AlAsGaN (space group Pmm2, #25), carbon-on-nitrogen substitution (C_N), substitution level 1/8 by AM05 (remark: doubtful: the average over energy may be far from the value at the Fermi level itself, and can even change the other way) -> electronic density of states near the Fermi level (within about 0.4 eV) 0.181 states/eV per atom
C4Ge3Si7 (space group Imm2, #44), nitrogen-on-carbon substitution (N_C) (site 1 of 2), x_N = 25% by DFT-PBEsol -> lattice parameter a 3.010 Å, b-axis length 27.90 Å, c 4.656 Å, average distance from the impurity site to the 4 nearest atoms 2.065 Å, change in cell volume per atom 1.301 %
GeSeSnTe (space group Pmc2_1, #26), two-dimensional structure, 3 ML by DFT-PBEsol (remark: doubtful) -> CBM depth below vacuum 3.74 eV
TaSiC2 (space group R3m), neutral C-on-Si antisite, 28-atom cell, from the pure elements by DFT-PBEsol -> energy of formation 4.24 eV
Al5AsIn2Sb6 (space group P1, #1), neutral indium antisite on the antimony site (In_Sb) (site 5 of 6), 28-atom supercell, referenced to the pure elements by DFT (LDA) (remark: doubtful: it includes the strain energy of another functional's geometry) -> energy of formation 1.88 eV
O3-type CrNaS2, cobalt-on-chromium substitution (Co_Cr), substitution level 1/7 by DFT (LDA) -> calculated max. energy gap near EF 0.850 eV, calculated energy separation between the highest filled and lowest empty states 0.850 eV
S2ScSi2V (space group P4mm, #99), neutral silicon antisite on the vanadium site (Si_V), 24-atom simulation cell by DFT-PBE -> average nearest-neighbor outward relaxation at the defect site 0.022 Å, maximum host-atom displacement 0.189 Å
Au3Bi (space group Pmmn) by MS2 -> electronic density of states near the Fermi level (within about 0.2 eV) 0.439 states/eV per atom
CGe3(11-20) slab (space group R3m, #160), t_film = 3.7 Å by DFT-r2SCAN (remark: doubtful: it includes the strain energy of another functional's geometry) -> surface energy 0.54 J m-2
AlGa3N2P2 (space group Cm, #8), neutral aluminum monovacancy (V_Al), 32-atom simulation cell by DFT-r2SCAN -> maximum host-atom displacement 0.550 Å
BiSbSe2Te (space group R3m, #160) by MACE-MPA-0+D3(BJ) (machine-learned potential) -> lowest optical-branch frequency at the BZ center (negative for an imaginary mode) 50.09 cm⁻¹
ZrTi3 (space group P63/mmc), (0001) surface, 7.0 Å film by rev-vdW-DF2 -> electronic density of states near the Fermi level (within about 0.2 eV) 1.858 states/eV per atom